DFT results

## Al₄Ga₂Sb₃As₃ (space group No. 156)
DFT-LDA results
electron effective mass m*: 0.12 m_e

## Ba₂SnI₆ (barium tin iodide) (space group No. 166)
DFT-LDA results
electron effective mass m*: 0.46 m_e

## C3HClTe3 (space group P21/c), at 4 GPa
DFT-LDA results
electron effective mass m*: 0.76 m_e

## RbAgF₆ (rubidium silver fluoride) (space group No. 166)
r2SCAN meta-GGA results
remark: doubtful
electron effective mass m*: 2.99 m_e